DFT results

hybrid DFT (HSE06) run on C-on-Si substitution near the SiO2/4H-SiC interface in polar-face model 3, SiO2/4H-SiC interface #1 (Si-face, (0001)), 4.1 Å on the amorphous SiO2 side, bonded to 4 O (remark: one site in one model; shallow levels aren't counted; includes a wider rearrangement of the stack) finished: equilibrium defect charge for any Fermi-level position in the band gap of 4H-SiC = 0.00 e
DFT (r2SCAN) run on interstitial O atom close to the interface between Al2O3 and 4H-SiC(0001), a-Al2O3 on 4H-SiC(000-1), C face, interface 2, 5.2 Å into the Al2O3, neighbours 2 Al at q = 0, 3 Al at q = -2 (remark: one site in one model; shallow levels aren't counted; its depth differs with its charge) finished: equilibrium defect charge for any Fermi-level position in the band gap of 4H-SiC = -2 e